Simulation summary

WC gives Ag1 Br1 Ni1 P1 (R3m) a near-Fermi-level density of states (DOS, window half-width ≈ 0.2 eV) of 0.623 states/eV per atom and an average band velocity magnitude at EF of 2.761 10⁵ m/s. DFT-r2SCAN gives RbNbNCl (P-6m2) (remark: doubtful: the k-mesh, or the interpolation on it, may be too coarse) a near-Fermi-level density of states (DOS, window half-width ≈ 0.2 eV) of 0.574 states/eV per atom.